- H interstitial in amorphous In-Zn-O (In:Zn = 1:3), mean over sites, Fermi level at the conduction band minimum, against ½H2: HISS (remark: a learned potential made the glass; not checked against measurements) formation energy (charge +1) -0.51 eV
- SiH2OH(ads) on Mo(321): optB88-vdW//rev-vdW-DF2 (remark: the same calculation in rev-vdW-DF2 missed its lab check) formation energy (against H2O(g), SiH4(g) and H2(g)) -3.14 eV